Calculated properties

Within r²SCAN, GaSe in C2/m, monoclinic is found to have a r2SCAN-calculated gap in the absence of spin-orbit effects of 1.06 eV. As measured, GaSe (phase not stated) has a band gap of 2.03 eV.

La₄Ni₃Ag in Pmm2, orthorhombic was studied in r²SCAN, where its atomic volume equals 24 Å³ per atom.

Within r²SCAN+U, Na₃NiGa₂O₆ in C2/m, monoclinic is found to have an E_f of -1.9 eV per atom.

Within r²SCAN, La₂Pd₄Cu₃ in Cmce, orthorhombic is found to have a mean Bader basin volume V_Bader of La of 20.5 Å^3, a mean Bader basin volume V_Bader of Pd of 19.6 Å^3 and a mean Bader basin volume V_Bader of Cu of 14.1 Å^3.

TlCuAlF6 in C2 was studied in r²SCAN+U, where its mean Bader basin volume V_Bader of Tl equals 31.9 Å^3, its mean Bader basin volume V_Bader of Cu equals 9.1 Å^3, its mean Bader basin volume V_Bader of Al equals 3.0 Å^3 and its mean Bader basin volume V_Bader of F equals 14.9 Å^3.

CsTlZrF6 in P312 was studied in r²SCAN, where its average Bader charge of Cs equals 0.95 e, its average Bader charge of Tl equals 0.90 e, its average Bader charge of Zr equals 2.86 e and its average Bader charge of F equals -0.79 e.

Ce₄AmN₅ in I4/mmm, tetragonal was studied in r²SCAN, where its L* value equals 61, its a* (CIELAB colour) equals -1, its CIE b* equals -4 and its C*_ab equals 4.

Within r²SCAN, ScGe₂ in Cmcm, orthorhombic is found to have a partial DOS of Sc 3d states at E_F per eV and Sc atom of 0.51, a partial DOS of Ge 4s states at E_F per eV and Ge atom of 0.030 and a partial DOS of Ge 4p states at E_F per eV and Ge atom of 0.25.